cubic Hf3InC (space group #221); r2SCAN meta-GGA; magnetic moment 0.0 μ_B/atom
rhombohedral Cu3Mn3S8 (space group #166); r2SCAN meta-GGA; crystallographic density D_x 4.30 g/cm3; energy relative to competing phases 23 meV per atom; E_coh 3.85 eV atom⁻¹; D(E_F) 0.33 per eV per atom
Sc3ZrIr3 (space group R-3), no spin; r2SCAN meta-GGA; formation energy per atom -0.9 eV atom⁻¹
A15 Ti3Ir, (321) surface plane; r2SCAN meta-GGA; work function 3.7 eV